Computed values

PBEsol predicts that an anatase TiO2 supercell of 32 formula units with 2 Ti replaced by Al and 1 O vacancy (stress-free C2/m cell, most stable atomic arrangement found) (remark: not checked against measurements) has a lowest Γ-point optical phonon frequency (95-atom cell, no LO-TO splitting) of 63 cm^-1 and a Gamma-point frequency of the top optical branch (95-atom cell, nonanalytic term omitted) of 927 cm^-1.
PBEsol predicts that Zn-alloyed SrHfO3 perovskite with 1 Zn on the Sr sublattice per 8 formula units (relaxed to zero stress, space group Pm) (remark: not checked against measurements) has a lowest Γ-point optical phonon frequency (40-atom cell, no LO-TO splitting) of 70 cm^-1 and a Gamma-point frequency of the top optical branch (40-atom cell, nonanalytic term omitted) of 816 cm^-1.